Relaxed structures from a DFT study of these cases:
- an O vacancy with added 2 F near the interface of orthorhombic Hf0.5Zr0.5O2(100) on amorphous Al2O3
- an O vacancy near the interface of orthorhombic Hf0.5Zr0.5O2(100) on amorphous Al2O3

They can include metastable forms and reference structures, such as a clean host or a free molecule. Learned potentials proposed many of the starting structures, and made any amorphous part.

A periodic cell (Al54F2Hf25O180Zr25, charge +2), relaxed in r2SCAN:
286
Lattice="11.3069 0 0 0.0483 11.343 0 0 0 24.4208" pbc="T T T"
O 6.21 1.606 0.093
O 7.13 3.994 0.066
O 3.642 8.208 0.134
O 7.506 8.753 0.138
O 4.506 10.77 0.075
O 1.417 3.45 0.169
O 4.702 4.504 0.223
O 8.658 6.155 0.213
O 8.944 2.184 0.434
O 10.107 10.141 0.354
O 11.167 6.513 0.525
O 1.842 11.027 0.511
Zr 6.437 11.115 0.965
Zr 1.925 1.691 1.146
Zr 4.165 6.41 1.079
Zr 8.868 4.275 1.182
Zr 11.116 8.402 1.23
Hf 1.091 5.097 1.443
Hf 9.887 0.656 1.534
Hf 5.55 3.055 1.456
Hf 7.556 7.249 1.521
Hf 3.267 9.764 1.477
O 3.806 1.828 1.792
O 8.198 10.97 1.952
O 10.668 4.052 2.07
O 1.567 8.62 2.06
O 5.942 6.189 2.24
O 9.469 7.944 2.408
O 0.427 1.155 2.488
O 2.82 5.652 2.539
O 5.106 10.231 2.465
O 7.322 3.423 2.562
O 6.085 1.224 2.69
O 3.88 8.017 2.732
O 1.651 3.408 2.774
O 8.376 5.692 2.805
O 10.608 10.28 2.816
O 0.399 6.401 3.109
O 7.117 8.567 3.113
O 2.661 10.958 3.122
O 9.404 1.789 3.189
O 4.89 3.944 3.213
Zr 4.371 0.658 3.724
Zr 8.837 9.679 3.704
Zr 11.166 2.907 3.782
Zr 2.134 7.44 3.792
Zr 6.599 5.14 3.873
Hf 7.572 1.856 4.067
Hf 3.089 4.097 4.113
Hf 9.899 6.382 4.068
Hf 5.345 8.667 4.089
Hf 0.821 10.911 4.084
O 3.183 2.031 4.617
O 0.952 8.871 4.631
O 7.727 11.129 4.607
O 10.014 4.351 4.652
O 5.453 6.63 4.697
O 0.159 1.285 5.12
O 2.425 5.835 5.132
O 9.226 8.105 5.081
O 4.699 10.401 5.117
O 6.951 3.538 5.186
O 5.811 1.315 5.351
O 1.32 3.559 5.392
O 8.105 5.841 5.375
O 3.564 8.138 5.375
O 10.366 10.38 5.39
O 8.859 2.029 5.807
O 4.363 4.299 5.832
O 11.139 6.573 5.806
O 6.633 8.859 5.802
O 2.093 11.082 5.829
Zr 1.965 1.792 6.396
Zr 8.764 4.095 6.402
Zr 4.238 6.375 6.405
Zr 11.022 8.638 6.377
Zr 6.524 10.911 6.373
Hf 9.995 0.622 6.695
Hf 5.512 2.881 6.729
Hf 0.977 5.149 6.71
Hf 7.776 7.427 6.697
Hf 3.269 9.702 6.731
O 6.095 6.263 7.244
O 3.805 1.711 7.281
O 10.603 3.982 7.285
O 1.549 8.578 7.283
O 8.342 10.81 7.276
O 0.469 1.104 7.726
O 2.747 5.649 7.708
O 9.539 7.951 7.75
O 7.281 3.409 7.757
O 5.065 10.197 7.79
O 6.173 1.148 8.006
O 1.633 3.377 8.029
O 8.47 5.672 7.972
O 3.909 7.953 7.995
O 10.678 10.194 7.99
O 0.389 6.282 8.444
O 7.178 8.508 8.448
O 9.42 1.763 8.456
O 4.917 3.978 8.479
O 2.7 10.805 8.499
Zr 4.413 0.58 9.02
Zr 11.123 2.861 9.027
Zr 6.639 5.17 9
Zr 2.126 7.375 8.993
Zr 8.881 9.696 9.029
Hf 3.111 4.006 9.331
Hf 9.892 6.388 9.336
Hf 0.83 10.815 9.266
Hf 7.623 1.88 9.374
Hf 5.391 8.586 9.377
O 5.378 6.545 9.825
O 3.223 1.966 9.921
O 0.95 8.809 9.913
O 7.742 11.175 9.911
O 10.071 4.361 9.973
O 2.452 5.716 10.227
O 0.198 1.176 10.295
O 7.027 3.592 10.335
O 9.299 8.112 10.399
O 8.071 5.888 10.523
O 4.745 10.342 10.5
O 10.313 10.423 10.592
O 5.777 1.359 10.678
O 1.312 3.469 10.684
O 3.524 8.061 10.659
O 6.761 8.891 11.004
O 8.889 1.999 11.141
O 4.355 4.208 11.228
O 11.123 6.609 11.175
O 2.101 10.905 11.2
Zr 1.898 1.574 11.492
Zr 8.636 4.154 11.625
Zr 4.117 6.257 11.619
Zr 11.053 8.748 11.624
Zr 6.611 10.895 11.597
Hf 0.82 5.048 11.86
Hf 7.868 7.412 11.933
Hf 3.33 9.536 12.046
Hf 10.044 0.601 12.129
Hf 5.329 2.712 12.196
O 5.927 6.736 12.365
O 10.463 4.094 12.621
O 2.353 5.975 12.69
O 8.464 10.675 12.665
O 3.436 1.923 12.757
O 1.526 8.542 12.799
O 0.424 1.595 12.909
O 7.097 3.346 12.947
F 5.228 9.807 13.001
O 8.32 5.694 13.073
O 9.633 8.087 13.09
O 11.146 10.343 13.085
O 6.063 0.831 13.189
O 3.871 7.726 13.429
O 1.403 3.871 13.78
O 7.312 8.297 13.765
O 9.455 1.917 13.873
Al 11.01 2.936 13.876
Al 5.642 7.626 13.945
O 2.956 10.364 13.939
Al 2.141 7.154 14.04
Al 8.629 9.508 14.048
Al 2.891 2.88 14.151
O 4.43 3.746 14.163
Al 1.222 9.91 14.18
Al 7.931 2.645 14.305
O 0.301 6.369 14.462
Al 7.687 5.636 14.704
Al 10.159 7.354 14.672
Al 6.313 0.322 14.849
O 5.924 6.009 14.868
Al 4.074 9.863 15.226
O 7.714 10.55 15.226
Al 1.021 4.932 15.335
Al 4.429 5.095 15.259
O 2.737 5.757 15.267
O 1.65 8.409 15.317
O 10.032 9.061 15.339
O 8.179 4.062 15.353
O 5.302 8.569 15.442
O 6.952 1.805 15.459
O 2.26 2.17 15.537
O 10.92 3.757 15.511
O 8.836 6.653 15.622
O 0.804 10.988 15.611
O 4.97 11.297 15.826
Al 1.602 0.965 16.513
Al 9.488 3.828 16.529
Al 10.969 10.013 16.526
O 3.186 9.883 16.748
Al 8.15 10.314 16.921
O 4.35 4.864 17.038
Al 6.096 8.139 16.991
Al 2.122 8.576 17.031
Al 7.324 2.005 17.143
F 3.655 7.334 17.053
O 1.135 5.264 17.19
O 9.076 2.27 17.274
O 7.82 8.627 17.263
O 9.753 10.902 17.386
O 6.687 6.431 17.455
Al 8.565 6.902 17.478
Al 2.867 5.721 17.615
Al 4.307 11.052 17.553
O 7.227 0.312 17.714
O 9.431 5.118 17.688
O 2.79 0.746 17.839
O 0.412 1.365 17.778
O 6.489 3.275 17.843
O 0.635 9.245 17.791
Al 5.891 4.864 17.933
O 5.379 9.442 17.92
O 10.206 7.334 18.133
Al 10.049 1.146 18.299
Al 11.065 5.739 18.282
O 2.12 7.337 18.514
O 5.04 0.246 19.087
Al 1.617 1.154 19.171
Al 11.203 8.413 19.224
O 0.974 6.871 19.294
Al 6.924 0.174 19.446
O 3.2 5.481 19.443
Al 5.122 9.341 19.628
O 1.684 2.953 19.715
O 5.844 4.955 19.699
O 10.23 2.245 19.766
O 8.085 6.735 19.815
O 8.879 0.29 19.854
O 10.782 4.896 19.866
O 5.139 7.553 19.853
O 3.357 9.22 19.942
O 0.53 11.187 19.972
Al 3.345 7.303 20.068
O 9.798 8.962 20.197
O 6.864 1.686 20.329
O 4.453 2.853 20.34
O 8.109 3.785 20.314
Al 3.079 3.938 20.287
Al 9.054 5.211 20.305
Al 0.102 3.334 20.413
Al 6.389 6.45 20.362
O 6.561 10.083 20.372
O 2.724 0.586 20.494
Al 4.398 1.102 20.478
Al 6.266 3.402 20.524
Al 8.64 2.077 20.612
Al 2.063 10.253 20.727
Al 10.252 10.667 20.66
O 0.896 8.844 20.851
Al 8.929 7.753 21.261
O 9.273 6.052 21.812
O 3.097 7.206 21.874
O 4.998 0.318 21.962
O 2.542 4.35 21.965
O 0.241 2.843 22.111
O 6.388 6.274 22.097
O 7.729 8.729 22.084
Al 6.348 10.349 22.125
O 6.264 3.521 22.314
O 8.783 2.119 22.37
O 0.49 6.415 22.433
Al 0.297 8.175 22.384
O 2.76 10.151 22.412
O 10.353 10.644 22.389
O 5.298 8.941 22.532
Al 2.133 5.935 22.701
Al 1.809 3.025 22.93
O 9.902 8.098 22.918
Al 3.604 8.647 22.866
Al 3.644 0.178 23.132
Al 6.571 7.816 23.137
O 2.754 1.648 23.375
Al 10.217 2.517 23.413
Al 6.059 4.99 23.427
Al 10.113 6.047 23.431
Al 8.85 9.638 23.444
O 7.479 10.936 23.368
Al 7.365 2.494 23.452
O 10.078 4.255 23.824
O 0.858 8.992 23.801
Al 0.293 10.741 23.807
O 11.176 1.16 24.231
O 2.427 5.879 24.409
O 5.944 6.712 24.357

A periodic cell (Al54F2Hf25O180Zr25, charge +2), relaxed in r2SCAN:
286
Lattice="11.3069 0 0 0.0483 11.343 0 0 0 24.4208" pbc="T T T"
O 2.44 5.881 0.008
O 6.207 1.616 0.074
O 7.134 3.998 0.051
O 7.556 8.727 0.105
O 4.514 10.776 0.095
O 1.39 3.432 0.209
O 4.717 4.512 0.216
O 8.666 6.152 0.187
O 3.679 8.221 0.179
O 8.96 2.184 0.445
O 10.122 10.123 0.352
O 11.173 6.502 0.515
O 1.829 11.013 0.553
Zr 6.446 11.133 0.966
Zr 4.18 6.408 1.081
Zr 1.935 1.678 1.175
Zr 8.878 4.276 1.166
Zr 11.13 8.385 1.229
Hf 5.559 3.068 1.447
Hf 1.1 5.098 1.448
Hf 9.896 0.645 1.531
Hf 7.573 7.249 1.504
Hf 3.27 9.77 1.502
O 3.821 1.832 1.81
O 8.204 10.959 1.948
O 10.668 4.063 2.078
O 1.573 8.62 2.073
O 5.955 6.196 2.226
O 9.475 7.942 2.403
O 0.423 1.155 2.499
O 2.829 5.654 2.55
O 5.114 10.241 2.48
O 7.328 3.43 2.553
O 6.101 1.229 2.679
O 1.654 3.406 2.787
O 8.384 5.695 2.792
O 3.883 8.023 2.755
O 10.61 10.278 2.822
O 0.403 6.41 3.105
O 7.12 8.566 3.101
O 2.665 10.975 3.138
O 9.406 1.785 3.187
O 4.896 3.952 3.208
Zr 4.384 0.667 3.725
Zr 8.837 9.677 3.698
Zr 11.165 2.907 3.781
Zr 2.139 7.44 3.798
Zr 6.607 5.146 3.863
Hf 7.58 1.861 4.06
Hf 3.095 4.099 4.114
Hf 9.902 6.381 4.06
Hf 5.353 8.671 4.09
Hf 0.82 10.911 4.089
O 3.193 2.035 4.627
O 0.959 8.873 4.64
O 7.729 11.13 4.605
O 10.014 4.352 4.653
O 5.456 6.63 4.693
O 0.158 1.286 5.124
O 2.426 5.834 5.137
O 9.23 8.103 5.075
O 4.7 10.404 5.125
O 6.953 3.542 5.177
O 5.815 1.317 5.344
O 1.32 3.559 5.394
O 8.106 5.842 5.367
O 3.569 8.138 5.386
O 10.366 10.378 5.394
O 8.86 2.03 5.805
O 4.364 4.302 5.832
O 11.142 6.573 5.803
O 6.64 8.861 5.798
O 2.092 11.083 5.837
Zr 1.965 1.793 6.394
Zr 8.764 4.096 6.396
Zr 4.24 6.375 6.403
Zr 11.022 8.636 6.375
Zr 6.525 10.913 6.368
Hf 9.994 0.62 6.692
Hf 5.511 2.882 6.722
Hf 0.979 5.149 6.706
Hf 7.779 7.425 6.688
Hf 3.272 9.704 6.732
O 6.096 6.264 7.237
O 3.805 1.71 7.288
O 10.603 3.985 7.284
O 1.547 8.585 7.291
O 8.339 10.809 7.279
O 0.467 1.1 7.723
O 7.277 3.41 7.746
O 2.749 5.649 7.712
O 9.536 7.948 7.746
O 5.069 10.195 7.796
O 6.174 1.147 7.999
O 1.633 3.373 8.026
O 8.468 5.67 7.967
O 3.907 7.956 8.001
O 10.67 10.19 7.993
O 9.418 1.767 8.448
O 0.389 6.285 8.441
O 7.174 8.5 8.443
O 4.915 3.977 8.472
O 2.703 10.807 8.506
Zr 4.414 0.581 9.017
Zr 11.117 2.861 9.019
Zr 6.635 5.171 8.99
Zr 2.124 7.377 8.992
Zr 8.869 9.69 9.03
Hf 3.111 4.007 9.325
Hf 9.891 6.386 9.328
Hf 0.828 10.806 9.256
Hf 7.622 1.88 9.362
Hf 5.392 8.583 9.378
O 5.363 6.539 9.814
O 3.226 1.966 9.934
O 0.953 8.81 9.917
O 7.748 11.182 9.914
O 10.064 4.364 9.967
O 2.442 5.714 10.231
O 0.191 1.164 10.283
O 7.027 3.592 10.315
O 9.307 8.106 10.396
O 8.062 5.892 10.521
O 4.746 10.336 10.511
O 10.305 10.416 10.594
O 5.777 1.349 10.667
O 1.301 3.464 10.671
O 3.519 8.06 10.673
O 6.798 8.904 10.983
O 8.889 2.002 11.131
O 4.347 4.206 11.207
O 11.126 6.614 11.168
O 2.105 10.898 11.212
Zr 1.876 1.568 11.48
Zr 8.618 4.151 11.617
Zr 4.111 6.256 11.615
Zr 11.055 8.749 11.624
Zr 6.606 10.892 11.593
Hf 0.815 5.05 11.838
Hf 7.881 7.414 11.929
Hf 10.026 0.587 12.111
Hf 3.336 9.538 12.058
Hf 5.292 2.695 12.181
O 5.919 6.793 12.328
O 10.45 4.1 12.598
O 2.347 5.96 12.702
O 8.455 10.68 12.675
O 3.396 1.883 12.769
O 1.53 8.541 12.811
O 0.388 1.592 12.896
O 7.062 3.331 12.921
F 5.263 9.719 12.984
O 8.328 5.697 13.071
O 9.641 8.094 13.093
O 11.16 10.344 13.078
O 6.01 0.803 13.194
O 3.862 7.686 13.455
Al 10.948 2.921 13.841
O 1.367 3.851 13.754
O 7.336 8.278 13.79
O 9.4 1.926 13.864
Al 5.645 7.667 13.924
O 4.421 3.733 14.031
Al 2.119 7.174 14.031
O 2.985 10.322 13.97
Al 2.865 2.878 14.139
Al 8.614 9.523 14.057
Al 1.235 9.913 14.191
Al 7.873 2.652 14.302
O 0.306 6.386 14.42
Al 7.734 5.699 14.717
Al 10.183 7.401 14.686
O 5.973 6.034 14.783
Al 6.247 0.313 14.866
Al 4.526 5.082 15.089
Al 0.94 4.903 15.245
O 7.654 10.539 15.233
O 2.747 5.673 15.255
O 10.026 9.118 15.322
Al 4.018 9.792 15.32
O 8.115 4.083 15.351
O 1.65 8.404 15.359
O 6.891 1.812 15.463
O 10.845 3.761 15.469
O 5.285 8.525 15.477
O 2.272 2.268 15.594
O 0.83 11.064 15.568
O 8.91 6.658 15.677
O 4.914 11.263 15.854
Al 1.609 1.018 16.529
Al 9.426 3.843 16.509
Al 10.951 10.13 16.475
O 4.479 4.819 16.809
O 3.17 9.813 16.857
Al 8.137 10.34 16.921
Al 6.156 8.148 17.001
O 1.076 5.27 17.072
F 3.465 7.257 17.108
Al 7.284 2.017 17.151
Al 2.868 5.594 17.151
Al 2.04 8.536 17.172
O 9.038 2.303 17.269
O 7.892 8.637 17.306
O 9.717 11.007 17.305
O 6.702 6.443 17.438
Al 8.609 6.922 17.608
Al 4.282 11.035 17.593
O 7.207 0.327 17.715
O 9.402 5.099 17.723
O 0.554 9.395 17.745
O 0.407 1.376 17.801
O 2.783 0.755 17.854
O 6.478 3.272 17.915
Al 5.871 4.872 17.902
O 5.436 9.45 17.927
Al 11.072 5.625 18.214
O 10.399 7.241 18.247
Al 10.026 1.186 18.288
O 1.774 7.544 18.749
O 3.244 5 18.819
O 5.044 0.263 19.098
Al 1.623 1.159 19.2
Al 0.146 8.402 19.195
Al 6.923 0.191 19.445
Al 5.144 9.353 19.634
O 5.823 4.997 19.671
O 8.094 6.763 19.718
O 8.908 0.292 19.83
O 10.225 2.276 19.762
O 1.674 2.928 19.772
O 10.882 4.919 19.84
O 5.037 7.589 19.864
O 3.387 9.39 19.948
O 0.574 11.171 20.028
O 2.972 5.717 20.08
Al 3.1 7.568 20.092
Al 9.085 5.232 20.227
O 9.945 8.932 20.163
O 6.883 1.701 20.328
O 8.131 3.811 20.289
Al 3.071 3.906 20.343
Al 6.336 6.506 20.323
O 4.478 2.866 20.366
Al 0.11 3.33 20.446
O 6.58 10.102 20.38
O 2.739 0.647 20.545
Al 4.421 1.123 20.497
Al 6.278 3.437 20.478
Al 8.644 2.097 20.612
Al 10.267 10.647 20.639
Al 2.086 10.32 20.788
O 1.034 8.755 20.868
Al 9.002 7.772 21.212
O 9.311 6.062 21.736
O 5.029 0.343 21.982
O 3.063 7.3 21.955
O 7.788 8.734 22.047
O 0.227 2.821 22.134
O 2.57 4.277 22.067
O 6.431 6.3 22.057
Al 6.371 10.37 22.132
O 6.283 3.554 22.281
O 8.775 2.118 22.369
O 0.523 6.364 22.428
Al 0.359 8.128 22.398
O 10.365 10.617 22.376
O 2.781 10.187 22.458
O 5.337 8.963 22.553
Al 2.181 5.915 22.708
O 9.951 8.068 22.901
Al 3.64 8.684 22.923
Al 1.785 2.994 22.978
Al 6.617 7.817 23.109
Al 3.681 0.206 23.153
O 2.75 1.635 23.438
Al 7.344 2.514 23.419
Al 10.205 2.503 23.423
Al 6.076 5.012 23.403
Al 10.122 6.043 23.396
Al 8.885 9.625 23.424
O 7.502 10.93 23.381
O 10.068 4.252 23.805
O 0.884 8.98 23.809
Al 0.307 10.725 23.814
O 11.174 1.14 24.228
O 5.954 6.713 24.325

A periodic cell (Al54F2Hf25O180Zr25, charge -1, net moment 1 μB), relaxed in r2SCAN:
286
Lattice="11.3069 0 0 0.0483 11.343 0 0 0 24.4208" pbc="T T T"
O 7.106 3.963 0.011
O 6.184 1.6 0.064
O 8.61 6.123 0.149
O 3.614 8.193 0.098
O 7.505 8.707 0.114
O 4.478 10.792 0.086
O 1.376 3.41 0.152
O 4.686 4.489 0.206
O 10.076 10.079 0.381
O 8.997 2.178 0.509
O 11.117 6.451 0.51
O 1.802 10.986 0.524
Zr 6.426 11.099 0.917
Zr 4.135 6.397 1.044
Zr 1.911 1.652 1.123
Zr 8.86 4.251 1.139
Zr 11.102 8.321 1.229
Hf 5.538 3.048 1.442
Hf 1.071 5.072 1.411
Hf 3.254 9.74 1.45
Hf 9.88 0.616 1.541
Hf 7.543 7.216 1.496
O 3.786 1.829 1.782
O 8.169 10.952 1.954
O 10.65 4.044 2.06
O 1.557 8.597 2.053
O 5.933 6.154 2.208
O 9.441 7.922 2.41
O 0.422 1.137 2.486
O 7.311 3.411 2.534
O 2.799 5.638 2.514
O 5.099 10.213 2.455
O 6.069 1.22 2.676
O 3.876 8 2.715
O 1.634 3.397 2.769
O 8.371 5.673 2.785
O 10.584 10.268 2.85
O 0.377 6.416 3.083
O 7.099 8.539 3.099
O 2.656 10.938 3.115
O 9.403 1.762 3.208
O 4.88 3.935 3.2
Zr 4.364 0.642 3.714
Zr 8.809 9.662 3.701
Zr 11.156 2.893 3.775
Zr 2.126 7.433 3.779
Zr 6.59 5.135 3.86
Hf 7.563 1.847 4.054
Hf 3.078 4.085 4.102
Hf 9.884 6.378 4.062
Hf 5.332 8.665 4.082
Hf 0.815 10.901 4.09
O 3.184 2.02 4.612
O 10.017 4.348 4.643
O 0.954 8.863 4.633
O 7.721 11.121 4.607
O 5.44 6.623 4.67
O 0.159 1.281 5.118
O 2.418 5.825 5.103
O 9.225 8.105 5.086
O 4.698 10.398 5.119
O 6.953 3.532 5.16
O 5.809 1.308 5.343
O 1.325 3.55 5.397
O 8.104 5.843 5.369
O 3.559 8.135 5.369
O 10.38 10.375 5.416
O 8.855 2.025 5.804
O 4.365 4.295 5.816
O 11.136 6.571 5.798
O 6.635 8.853 5.792
O 2.096 11.079 5.83
Zr 1.976 1.787 6.414
Zr 8.766 4.091 6.399
Zr 4.237 6.372 6.401
Zr 11.022 8.636 6.393
Zr 6.529 10.914 6.387
Hf 10.001 0.624 6.707
Hf 5.505 2.872 6.732
Hf 0.973 5.146 6.709
Hf 7.783 7.438 6.711
Hf 3.265 9.699 6.748
O 6.105 6.268 7.218
O 3.809 1.722 7.303
O 10.601 3.981 7.28
O 1.545 8.574 7.286
O 8.354 10.802 7.274
O 0.473 1.109 7.722
O 7.273 3.427 7.729
O 2.735 5.67 7.666
O 9.549 7.954 7.771
O 5.066 10.186 7.796
O 6.208 1.146 7.985
O 1.632 3.383 8.042
O 8.486 5.68 7.978
O 3.916 7.952 7.989
O 10.679 10.203 8.019
O 9.421 1.793 8.442
O 0.384 6.276 8.446
O 4.917 3.994 8.466
O 7.182 8.523 8.452
O 2.691 10.778 8.511
Zr 11.126 2.863 9.042
Zr 6.656 5.183 8.989
Zr 2.136 7.359 8.998
Zr 4.456 0.538 9.075
Zr 8.887 9.716 9.073
Hf 0.84 10.789 9.306
Hf 7.631 1.885 9.377
Hf 3.134 3.937 9.364
Hf 9.906 6.406 9.368
Hf 5.388 8.618 9.399
O 5.391 6.558 9.793
O 0.939 8.777 9.936
O 7.842 11.223 9.934
O 3.198 1.926 9.975
O 10.103 4.391 9.993
O 2.478 5.681 10.188
O 0.189 1.175 10.281
O 7.08 3.627 10.29
O 8.082 5.922 10.531
O 9.319 8.131 10.459
O 3.494 8.028 10.641
O 4.603 10.313 10.6
O 10.336 10.419 10.64
O 5.772 1.419 10.676
O 1.297 3.453 10.704
O 6.768 8.905 11.001
O 8.916 2.056 11.139
O 4.382 4.178 11.201
O 11.131 6.614 11.211
O 2.028 10.859 11.268
Zr 1.852 1.541 11.533
Zr 8.612 4.177 11.644
Zr 4.17 6.229 11.564
Zr 6.525 10.899 11.56
Zr 11.069 8.753 11.703
Hf 0.786 5.012 11.87
Hf 7.917 7.429 11.972
Hf 9.974 0.613 12.146
Hf 3.298 9.475 12.089
Hf 5.292 2.681 12.274
O 5.988 6.737 12.308
O 10.425 4.127 12.647
O 2.409 5.836 12.664
O 8.429 10.703 12.688
O 3.342 1.97 12.821
O 0.34 1.644 12.923
O 7.086 3.349 12.943
O 1.508 8.467 12.905
O 8.356 5.734 13.089
F 5.2 9.754 13.065
O 11.142 10.407 13.098
O 5.92 0.852 13.197
O 3.919 7.619 13.282
O 9.729 8.18 13.271
O 1.31 3.887 13.817
O 7.334 8.243 13.815
O 9.382 1.984 13.928
Al 10.923 2.981 13.932
Al 5.65 7.609 13.915
Al 2.206 7.026 13.961
O 2.887 10.291 13.989
O 4.482 3.745 14.112
Al 8.521 9.573 14.101
Al 2.861 3.009 14.177
Al 1.121 10.074 14.255
Al 7.886 2.762 14.384
O 0.472 6.439 14.556
Al 7.827 5.84 14.764
O 6 6.022 14.809
Al 6.188 0.391 14.87
Al 10.434 7.665 14.932
Al 4.562 5.064 15.24
O 7.512 10.589 15.221
O 2.811 5.553 15.333
Al 4.02 9.774 15.274
O 8.118 4.201 15.405
Al 1 4.92 15.414
F 2.79 7.981 15.361
O 5.29 8.509 15.45
O 6.869 1.876 15.484
O 0.605 8.78 15.514
O 10.812 3.873 15.578
O 9.615 9.394 15.57
O 0.765 11.257 15.632
O 2.316 2.424 15.662
O 9.071 6.72 15.749
O 4.862 11.283 15.823
Al 1.629 1.149 16.54
Al 11.059 10.066 16.564
Al 9.38 4.024 16.652
O 3.036 9.929 16.717
Al 8.336 10.281 16.798
O 4.511 4.902 16.999
Al 6.144 8.193 16.999
Al 2.008 8.572 16.961
Al 7.312 1.968 17.179
O 9.058 2.363 17.223
O 1.157 5.228 17.245
O 6.689 6.489 17.39
O 7.836 8.677 17.392
Al 2.933 5.612 17.483
Al 4.227 11.031 17.545
O 9.863 11.004 17.485
O 7.348 0.271 17.707
Al 8.579 6.937 17.667
O 0.472 1.564 17.81
O 2.953 7.346 17.804
O 2.775 0.785 17.85
O 6.475 3.22 17.935
Al 6.022 4.881 17.91
O 0.665 9.273 17.947
O 5.254 9.409 17.888
O 8.955 5.104 17.985
Al 10.115 1.284 18.162
O 10.339 7.164 18.268
Al 0.214 5.855 18.621
O 5.059 0.3 18.973
Al 1.639 1.131 19.21
O 3.087 5.336 19.314
Al 11.325 8.354 19.345
Al 6.909 0.067 19.415
O 1.165 6.993 19.57
Al 4.96 9.21 19.584
O 5.869 4.968 19.663
O 7.965 6.829 19.727
O 10.122 2.094 19.772
O 1.645 2.86 19.817
O 10.809 4.72 19.769
Al 3.011 7.24 19.754
O 4.958 7.472 19.84
O 3.196 9.203 19.862
Al 9.006 5.141 19.957
O 0.526 11.256 20.037
O 8.691 0.136 20.131
O 9.808 8.915 20.162
O 6.751 1.618 20.328
O 4.432 2.848 20.301
O 8.097 3.691 20.319
Al 3.032 3.887 20.269
Al 6.288 6.488 20.341
O 6.38 9.994 20.319
Al 4.483 1.093 20.428
Al 0.02 3.184 20.414
Al 6.252 3.385 20.418
O 2.796 0.55 20.493
Al 8.539 1.944 20.647
Al 2.041 10.268 20.749
Al 10.229 10.617 20.67
O 0.803 8.977 20.994
Al 8.886 7.708 21.148
O 9.297 5.997 21.569
O 3.024 7.179 21.81
O 5.019 0.307 21.959
O 2.504 4.304 21.959
O 7.725 8.731 22.041
O 0.169 2.753 22.123
O 6.401 6.28 22.075
Al 6.336 10.294 22.072
O 6.178 3.541 22.244
O 8.69 2.068 22.415
O 0.449 6.357 22.444
Al 0.257 8.118 22.411
O 2.771 10.121 22.422
O 10.283 10.579 22.425
O 5.284 8.911 22.549
Al 2.112 5.912 22.648
Al 3.579 8.57 22.789
Al 1.757 2.978 22.902
O 9.85 7.995 22.903
Al 3.651 0.157 23.088
Al 6.572 7.802 23.116
Al 7.218 2.511 23.339
Al 10.043 6.002 23.29
O 2.716 1.606 23.37
Al 10.15 2.463 23.426
Al 6.032 4.995 23.387
Al 8.846 9.6 23.405
O 7.428 10.882 23.374
O 10.019 4.226 23.766
O 0.811 8.935 23.833
Al 0.248 10.68 23.817
O 11.142 1.098 24.225
O 5.91 6.697 24.329
O 2.405 5.851 24.377
